First-principles data

A surface Ru atom (bonded to 6 Al and 4 Ru, and to Ta and Cl of the adsorbate; 0.1 Å above the adsorbate-free surface's top heavy atom; one of 2 alike) beside reacted TaCl5 (split into Cl4Ta (on Al and Ru) and Cl (on Al and Ru)) on RuAl(110) (clean surface) (surface coverage 1.00 nm⁻²) was studied in PBEsol ΔSCF on r²SCAN+rVV10 geometries (remark: its lab check passed, but had no case like this; other products may be lower), where its core-level Ru 3d5/2 binding-energy shift (relative to the substrate's own line) equals 0.50 eV.